Formula  Symmetry  Case  Theory  Remark  Surface energy [J/m2]
Co₂Ir (101)  Cm, #8  -  r²SCAN  -  2.3
Nb₅Mo₅Si₆ (311̄)  Cm, #8  -  r²SCAN  -  2.5
1T-zirconium ditelluride (0001)  -  -  r²SCAN  -  0.1
Hf₃BeN (023)  Cmcm, #63  -  r²SCAN  -  2.2
Ti3PbC2  P63/mmc  (0001) surface  r²SCAN  -  1.3
MgMoN₂ (101̄3)  P6₃/mmc, #194  -  r²SCAN  -  2.8
Fe5Ni6Ga  Immm  (123) surface  r²SCAN  -  2.1
WSb₂O₆ (001)  P1̄, #2  -  r²SCAN  -  0.4
MgSnAsP  I212121  (001) surface  r2SCAN+rVV10  -  0.9
Sr2RuNbO6  P21/c  (100) surface  r²SCAN  perhaps lowered by a distortion  1.4
HoMgNi (101̄0)  P6̄2m, #189  non-spin-polarized  r²SCAN  -  1.2
calcium scandate (CaSc₂O₄)  Cmcm, #63  (001) face  r²SCAN  -  1.3
Co13Pt3  P-6m2  (10-10) surface  r²SCAN  -  2.1
orthorhombic Y₂TiO₅ (010)  Pnma, #62  -  r²SCAN  -  1.2
FeGa₈(BF₃)(BF₄)₇ (11̄1)  P1, #1  -  r²SCAN  -  0.1
ordered V₅Ge₁.₅Si₁.₅ (010)  Fmm2, #42  -  r²SCAN  -  2.2